Computed values

According to r²SCAN, an O atom (bonded to 1 In and 3 Zn; 3.10 Å from the defect) at an O vacancy (charge +2; the missing O was bonded to 4 In; nearest metals In at 1.8 Å, In at 2.2 Å, In at 2.2 Å, In at 2.8 Å and In at 3.6 Å) in amorphous InGaZnO_x (In/Ga/Zn molar ratio 5/1/6) (remark: such values missed their lab check; a learned potential made the glass; includes a lasting rearrangement of the glass) has a quadrupole coupling C_Q of ¹⁷O of -1.80 MHz and a field-gradient asymmetry η of 0.53.
At the r2SCAN+rVV10 level, the reaction HfCpCl3 → Hf(C5H5)Cl2* + Cl* (HfCpCl3 = trichloro(cyclopentadienyl)hafnium) on hydroxylated m-ZrO2(-111) surface (4.5 bridging OH/nm²) (1.33 nm² surface unit cell) shows a Bader charge of the reacting Zr atom at the transition state of 2.67 e, a Bader charge of the reacting O atom at the transition state of -1.29 e, a Bader charge of the reacting Hf atom at the transition state of 2.45 e and a Bader charge of the reacting Cl atom at the transition state of -0.77 e.